crystal  symmetry  case  theory  remark  result
surface decomposition of AlCl₂* to AlCl* + Cl* on the Al termination of NiAl(100)  -  -  harmonic transition-state theory on RPBE//rev-vdW-DF2  -  log10(k1/s⁻¹), forward step, T = 200 °C 11.6; log10(k1/s⁻¹), forward step, T = 300 °C 11.8; log10(k1/s⁻¹), forward step, T = 400 °C 12.0; log10 of the reverse rate coefficient in s⁻¹ per surface site at 300 °C, for unit coverages of the reacting species 6.0
one Ca atom on suspended single-layer 1H-MoTe₂ with two vertically aligned Te vacancies, one per face  -  -  rev-vdW-DF2 on r2SCAN+rVV10 geometries  the same calculation in r2SCAN+rVV10 missed its lab check  E_ads at the most favorable site, referenced to the isolated atom, positive for binding 2.97 eV; transition-state energy for penetration relative to the free atom -1.71 eV; relative energy of the deepest site (zero: adatom on pristine sheet) -2.01 eV; ETS for penetration vs. adatom on the pristine sheet -0.76 eV
amorphous In-Zn-O with In:Zn = 5:1  -  H atom (neighbours In at 1.83 Å (which has 4 O), Zn at 2.16 Å (4 O); nearest O at 2.63 and 2.78 Å) at an O vacancy holding two H (charge 0; as two H on metals; the missing O was bonded to 3 In; nearest metals In at 2.0 Å, In at 2.1 Å, In at 2.2 Å, In at 3.3 Å and Zn at 3.3 Å)  LAK on r2SCAN geometries  such values missed their lab check, which had only other elements; a learned potential made the glass  ²H quadrupole coupling constant C_Q 0.047 MHz; η (EFG) 0.18
trivalent Ge center back-bonded to two Ge atoms and one O atom near the Ge(001)/SiO₂ interface  -  0.6 Å into the Ge from interface 1, total charge 0, reaction: Ge• + HCl → Ge-Cl + H  HISS  one path at one site in one model; the released atom ends up bonded, not free; an end point may not be fully relaxed; may include a change elsewhere in the stack; the path dips below its start; not checked against measurements  energy difference between final and initial states, E_f − Ei 0.61 eV
amorphous Ga-Zn-O with Ga:Zn = 5:1  -  O atom (bonded to 2 Ga and 1 Zn; 3.53 Å from the defect) at interstitial H (charge -1; as a hydroxyl; nearest metals Ga at 2.4 Å, Ga at 2.5 Å, Ga at 2.9 Å, Ga at 3.0 Å and Ga at 3.2 Å)  DFT-r2SCAN  such values missed their lab check; a learned potential made the glass; metals trap two of the electrons; includes a lasting rearrangement of the glass; the sign means little, as η is near 1  ¹⁷O quadrupolar coupling constant C_Q -5.14 MHz; η (EFG) 0.98
monoclinic zirconia  -  Sc(Zr)–N(O) pair, charge +1, spin 1/2, on the O site with 3 Zr at a mean 2.09 Å, about C1 symmetry, nucleus: O with 3 Zr at 2.06 to 2.13 Å, 2.75 Å from the atom with the most spin  r2SCAN on HSE06 geometries  -  quadrupolar coupling constant χ of oxygen-17 -0.74 MHz; Voronoi atomic spin population ρ 0.028 electrons
vacancy-compensated Sr-doped Pca2₁ HfO₂, Sr on 6.25% of cation sites and vacancies on 3.12% of O sites  -  ε = +2% (biaxial), (111) film, Hf₃₀Sr₂O₆₂ SQS supercell, uniform P reversal, oxygen moving across the cation planes via a Pbcm structure  r2SCAN+rVV10  the polar phase is strongly distorted  saddle-point volume per cation site 33.83 Å3; computed energy band gap (at the transition state) 3.9 eV
BAs (boron arsenide)  F4̄3m  sheared along [11̄0] on (111), cell otherwise free to relax  DFT-r2SCAN  -  separation of the boron–arsenic neighbours most extended by the load when sheared to 17.5% strain 2.113 angstrom; separation of the boron–arsenic neighbours most extended by the load when sheared to 21% strain 2.129 angstrom; separation of the boron–arsenic neighbours most extended by the load when sheared to 24.5% strain 2.148 angstrom; separation of the boron–arsenic neighbours most extended by the load when sheared to 28% strain 2.169 angstrom; separation of the boron–arsenic neighbours most extended by the load when sheared to 31.5% strain 2.200 angstrom; separation of the boron–arsenic neighbours most extended by the load when sheared to 35% strain 2.239 angstrom
bare Co(0001) surface  -  ordered monolayer of the carboxylic acid C19H38O2 (R-COOH → RCOO* + ½ H2, R = octadecyl), 3.81 molecules per square nanometre, with 1 in the computational cell  BEEF-vdW on rev-vdW-DF2 geometries  not checked against measurements; uncertain by about 0.2 μB  change in slab spin moment due to the molecular overlayer (ferromagnetic state) 0.0 μB per molecule
outward diffusion of H at the Si/Ti-terminated Ti5Si3(0001) surface  -  2.1 H atoms/nm², from its most stable site up to 2.15 Å deep to that on the surface  r2SCAN+rVV10 on rescaled rev-vdW-DF2 geometries  not checked against measurements; the slab may have a lower magnetic state  Ea (overall, without ZPE) 0.01 eV
amorphous In-Ga-Zn-O (In:Ga:Zn = 1:3:6)  -  Ga atom (bonded to 4 O; 3.88 Å from the defect) at interstitial H (charge -1; as a hydroxyl; nearest metals Zn at 2.4 Å, Zn at 2.4 Å, Ga at 2.6 Å, In at 2.7 Å and Ga at 3.0 Å)  LAK on r2SCAN geometries  such values missed their lab check; a learned potential made the glass; metals trap two of the electrons, and in HSE06 such forms are almost never as stable as charge +1; includes a lasting rearrangement of the glass  C_Q (e²qQ/h) of ⁷¹Ga 13.1 MHz
(001) superlattice composed of the perovskites SrTiO₃ and LaScO₃  -  cation planes per layer: 1/1, stress: zero, SG Pc  DFT-PBEsol  not checked against measurements  min. optical phonon freq. at Γ (40 atoms/cell, no NAC) 61 cm-1; maximum zone-center optical frequency ω_max for the 40-atom cell excluding LO-TO splitting 756 cm-1